First-principles data

Compound & Case & Method & Remark & Decadic logarithm of the rate coefficient in s⁻¹ for reaction out of the adsorbed state at 250 °C \\
\hline
OH-terminated amorphous HfO2 (6.7 OH nm⁻²) & reaction O-H* + Si3H8 → O-SiH2(SiH3)* + SiH4, 1.19 nm² supercell, gas pressure 10 Pa & transition-state theory on rev-vdW-DF2//r²SCAN+rVV10 & this method missed its lab check on sticking probabilities; one patch of a glass that a learned potential made; with estimated vibrations & 0.3 \\
amorphous SiO2 with 4.1 OH per nm² & reaction Ru(PhEt)(Et-chd) → Ru(PhEt)* + Et-chd (Ru(PhEt)(Et-chd) = (1-ethyl-1,4-cyclohexadiene)(ethylbenzene)ruthenium) at a full inhibitor layer of (dimethylamino)trimethylsilane (bound by SiMe3(NMe2) + H* → SiC3H9* + C2H7N; 2.8 per nm²), less one molecule per cell,, 1.45 nm² cell, gas at 10 Pa & transition-state theory on rev-vdW-DF2//r²SCAN+rVV10 & not checked against measurements; from a constrained structure, not a true saddle; one patch of a glass that a learned potential made; the constraint may raise the top; the slab has a lower form; the true top may be higher; with estimated vibrations & -14.7 \\
W(110) (clean surface) & reaction HfCl4 → HfCl3* + Cl* at a full inhibitor layer of aniline (bound by aniline → C6H6N* + ½ H2; 2.7 per nm²), 1.48 nm² supercell, gas pressure 10 Pa & transition-state theory on rev-vdW-DF2//r²SCAN+rVV10 & not checked against measurements; from a constrained structure, not a true saddle; the top may be a constrained point on the way into the layer; with estimated vibrations & 12.1 \\
Ru(0001) (clean surface) & reaction Hf(NMe2)4 → C8H23HfN4* + H* (by C-H scission; Hf(NMe2)4 = tetrakis(dimethylamido)hafnium) at a full inhibitor layer of butyltrihydroxysilane (bound by Si(nBu)(OH)3 → SiC4H11O3* + ½ H2; 5.1 per nm²), 1.57 nm² supercell, gas pressure 10 Pa & transition-state theory on rev-vdW-DF2//r²SCAN+rVV10 & not checked against measurements; from a constrained structure, not a true saddle; with estimated vibrations & -58.7 \\